DFT-PBE predicts that InScBaSi2 (No. 65) (biaxially strained by +2.4% in the (001) plane) has a volume per atom of 25.5 Å³/atom.
DFT-HSE06 predicts that O1-NiO2 (No. 164) (biaxially strained by +1.5% in the (0001) plane) has a calculated minimum direct band gap of 2.367 eV.
SevenNet-l3i5 (machine-learned potential) gives Hf3ZrO8 (P-4m2) a volume per atom of 11.4 Å³/atom.
MACE-MPA-0 (machine-learned potential) gives Ga6N5As (No. 156) a bulk elastic modulus of 112 GPa.
DFT-PBEsol predicts that AgMn3N (No. 115) has a magnetization M of 0.00 μB/atom.
DFT (LDA) gives ordered NbAs0.25P0.75 (No. 1) a volume per atom of 15.8 Å³/atom.
PET-OMat-S (machine-learned potential) predicts that CrMoW2N4 (No. 8) (biaxially strained by -0.75% in the (100) plane) has a volume per atom of 9.6 Å³/atom.
DFT-PBE gives Pt2Ge (No. 194) (at a pressure of 6 GPa) a N(E) within ~0.2 eV of EF of 0.658 states/eV per atom.
PW91 gives GeSi2O6 (No. 5) (ε_[100] = +2.4%, uniaxial) an electron effective mass m* of 0.54 m_0.
DFT-PBE predicts that Al4CaSrSi4 (No. 10) (biaxially strained by -1% in the (001) plane) has a distance from aluminum to the furthest atom in its first coordination sphere of 2.603 Å and an out-of-plane strain normal to (001) of 0.598 %.
DFT (LDA) predicts that CrB-type YSi (biaxially strained by +2.4% in the (100) plane) has a N(E) within ~0.2 eV of EF of 0.604 states/eV per atom and an average band velocity magnitude at EF of 3.968 10⁵ m/s.
PET-OMat-S (machine-learned potential) gives BiIn2Br (No. 44) (biaxially strained by +0.75% in the (001) plane) (remark: doubtful: it relaxed to a cell whose proportions differ from the given one's by over 8%) an energy relative to the unstrained structure of 0.639 meV atom⁻¹ and an average in-plane stress (σxx + σyy)/2 (tensile > 0) of 0.411 GPa.
PBE+U gives TiZrHf2O8 (No. 25) (at a pressure of 4.5 GPa) a calculated minimum direct band gap of 3.226 eV.
HSE06@PBE gives AlGa2P2Sb (No. 8) a calculated E_gap of 1.34 eV.
DFT (LDA) predicts that an isolated sheet of GaSbSTe2 has a N(E) within ~0.2 eV of EF of 0.341 states/eV per atom.
TASK gives SiGeO4 (Pnc2) a calculated E_gap of 5.07 eV.